Simulation summary

According to r2SCAN meta-GGA, Ti4CN3 [Amm2, No. 38] has a heat of formation of -1.27 eV/atom.

According to DFT (PBEsol), YAg2Zn2 [I4/mmm, No. 139] (-1.2% (110) biaxial strain) has a lowest Γ-point phonon frequency excluding acoustic modes (imaginary reported as negative) of 100.9 cm-1.

At the r2SCAN meta-GGA level, SrBaAsCl [R3m, No. 160] (remark: doubtful) shows a hole conductivity effective mass (directional harmonic mean) of 0.862 m_e.

According to r2SCAN meta-GGA, RuRh7 [Fm-3m] has a mass per unit volume of 12.46 g/cm³, a mean nearest-neighbour (NN) spacing of 2.685 Å, an a of 7.594 Å and a mean Rh-site bond distance (CN = 12) of 2.685 Å.